Simulation summary

| Compound | Space group | Functional | Result |
|---|---|---|---|
| W₃MoSe₆S₂ | P3m1, trigonal | r2SCAN+rVV10 | rms displacement at 298 K (S, c) 0.070 Å; rms displacement at 298 K (S, perpendicular to c) 0.074 Å |
| MgHgCd₂Se₄ | I4̄2m, tetragonal | r2SCAN+rVV10 | rms displacement at 298 K (Se, c) 0.129 Å; rms displacement at 298 K (Se, perpendicular to c) 0.130 Å |
| bismuth niobate | Pnna, orthorhombic | r²SCAN | rms displacement at 298 K (O, a) 0.094 Å; rms displacement at 298 K (O, b) 0.096 Å; rms displacement at 298 K (O, c) 0.110 Å |
| La₄N₂Se₂S | C2/m, monoclinic | r²SCAN | rms displacement at 298 K (Se, a) 0.109 Å; rms displacement at 298 K (Se, b) 0.106 Å; rms displacement at 298 K (Se, c) 0.106 Å; rms displacement at 298 K (S, a) 0.094 Å; rms displacement at 298 K (S, b) 0.091 Å; rms displacement at 298 K (S, c) 0.096 Å |
| CaPdAsO₆ | P312, trigonal | r²SCAN | rms displacement at 298 K (Ca, c) 0.078 Å; rms displacement at 298 K (Ca, perpendicular to c) 0.089 Å; rms displacement at 298 K (Pd, c) 0.071 Å; rms displacement at 298 K (Pd, perpendicular to c) 0.059 Å; rms displacement at 298 K (As, c) 0.075 Å; rms displacement at 298 K (As, perpendicular to c) 0.066 Å |
| Ba₇Ti₂Ta₄O₂₁ | R3̄m, rhombohedral | r²SCAN | rms displacement at 298 K (Ba, c) 0.079 Å; rms displacement at 298 K (Ba, perpendicular to c) 0.079 Å; rms displacement at 298 K (Ti, c) 0.061 Å; rms displacement at 298 K (Ti, perpendicular to c) 0.065 Å; rms displacement at 298 K (Ta, c) 0.058 Å; rms displacement at 298 K (Ta, perpendicular to c) 0.061 Å |
| MgRuO4 | P2/c | r²SCAN | rms displacement at 298 K (O, a) 0.080 Å; rms displacement at 298 K (O, b) 0.079 Å; rms displacement at 298 K (O, c) 0.075 Å |
| ScPtSi | Pnma | r²SCAN | rms displacement at 298 K (Si, a) 0.087 Å; rms displacement at 298 K (Si, b) 0.067 Å; rms displacement at 298 K (Si, c) 0.069 Å |
| Sn2SiS4 | P21/c | r2SCAN+rVV10 | rms displacement at 298 K (Sn, a) 0.135 Å; rms displacement at 298 K (Sn, b) 0.191 Å; rms displacement at 298 K (Sn, c) 0.137 Å; rms displacement at 298 K (Si, a) 0.120 Å; rms displacement at 298 K (Si, b) 0.117 Å; rms displacement at 298 K (Si, c) 0.103 Å |
| ordered SrTe₀.₅Se₀.₅ | R3̄m, rhombohedral | r2SCAN+rVV10 | rms displacement at 298 K (Sr, c) 0.103 Å; rms displacement at 298 K (Sr, perpendicular to c) 0.103 Å; rms displacement at 298 K (Te, c) 0.099 Å; rms displacement at 298 K (Te, perpendicular to c) 0.101 Å; rms displacement at 298 K (Se, c) 0.101 Å; rms displacement at 298 K (Se, perpendicular to c) 0.100 Å |
| ZnBeTe₂ | Cm, monoclinic | r2SCAN+rVV10 | rms displacement at 298 K (Zn, a) 0.113 Å; rms displacement at 298 K (Zn, b) 0.117 Å; rms displacement at 298 K (Zn, c) 0.112 Å; rms displacement at 298 K (Be, a) 0.109 Å; rms displacement at 298 K (Be, b) 0.112 Å; rms displacement at 298 K (Be, c) 0.112 Å |
| SrVSi₂O₆ | C2/c, monoclinic | r2SCAN+U | rms displacement at 298 K (Sr, a) 0.100 Å; rms displacement at 298 K (Sr, b) 0.071 Å; rms displacement at 298 K (Sr, c) 0.083 Å; rms displacement at 298 K (V, a) 0.065 Å; rms displacement at 298 K (V, b) 0.064 Å; rms displacement at 298 K (V, c) 0.067 Å |
| Nd₃CuSiS₇ | P6₃, hexagonal | r²SCAN | rms displacement at 298 K (Nd, c) 0.086 Å; rms displacement at 298 K (Nd, perpendicular to c) 0.082 Å; rms displacement at 298 K (Cu, c) 0.129 Å; rms displacement at 298 K (Cu, perpendicular to c) 0.090 Å; rms displacement at 298 K (Si, c) 0.074 Å; rms displacement at 298 K (Si, perpendicular to c) 0.084 Å |
| LiLa(CO₃)₂ | C2/c, monoclinic | r²SCAN | rms displacement at 298 K (Li, a) 0.121 Å; rms displacement at 298 K (Li, b) 0.117 Å; rms displacement at 298 K (Li, c) 0.110 Å; rms displacement at 298 K (La, a) 0.072 Å; rms displacement at 298 K (La, b) 0.076 Å; rms displacement at 298 K (La, c) 0.084 Å |
| Zr₃Pt₄Sb₄ | I4̄2m, tetragonal | r²SCAN | rms displacement at 298 K (Zr, c) 0.066 Å; rms displacement at 298 K (Zr, perpendicular to c) 0.065 Å; rms displacement at 298 K (Pt, c) 0.071 Å; rms displacement at 298 K (Pt, perpendicular to c) 0.070 Å; rms displacement at 298 K (Sb, c) 0.071 Å; rms displacement at 298 K (Sb, perpendicular to c) 0.072 Å |
| PtSnSe | Pca2₁, orthorhombic | r²SCAN | rms displacement at 298 K (Pt, a) 0.065 Å; rms displacement at 298 K (Pt, b) 0.063 Å; rms displacement at 298 K (Pt, c) 0.066 Å; rms displacement at 298 K (Sn, a) 0.070 Å; rms displacement at 298 K (Sn, b) 0.072 Å; rms displacement at 298 K (Sn, c) 0.071 Å |